DFT results

[HSE06 on r2SCAN geometries] non-crystalline In-Ga oxide of metal composition In:Ga = 1:1, Ga atom (neighbours O at 1.83, 1.84 and 1.90 Å; nearest metal Ga at 3.17 Å; 1.62 Å from the defect) with the most spin in its sphere at an O vacancy (charge +1; the missing O was bonded to 1 In and 2 Ga; nearest metals Ga at 1.6 Å, In at 2.1 Å, Ga at 2.8 Å, In at 3.4 Å and Ga at 3.5 Å) (remark: not checked against measurements; a learned potential made the glass; this method's Ga and In couplings were 30 to 70% too small in two measured radicals; the isotropic part lacks core polarization): isotropic ⁶⁹Ga hyperfine coupling = 1399 MHz, principal ⁶⁹Ga hyperfine value (smallest in size) = 1335 MHz, principal ⁶⁹Ga hyperfine value (middle in size) = 1340 MHz, principal ⁶⁹Ga hyperfine value (largest in size) = 1521 MHz
[LAK on r2SCAN geometries] non-crystalline In-Ga oxide of metal composition In:Ga = 1:5, Ga atom (neighbours O at 1.82, 1.85, 1.91 and 2.04 Å; nearest metal Ga at 2.98 Å; 4.96 Å from the defect) at an O vacancy holding one H (charge 0; as H on metal; the missing O was bonded to 3 Ga; nearest metals Ga at 1.9 Å, Ga at 1.9 Å, Ga at 2.5 Å, Ga at 3.3 Å and Ga at 3.5 Å) (remark: not checked against measurements; a learned potential made the glass; the isotropic part lacks core polarization; this form is never the stable one in HSE06): isotropic ⁶⁹Ga hyperfine coupling = 210 MHz, principal ⁶⁹Ga hyperfine value (smallest in size) = 185 MHz, principal ⁶⁹Ga hyperfine value (middle in size) = 187 MHz, principal ⁶⁹Ga hyperfine value (largest in size) = 258 MHz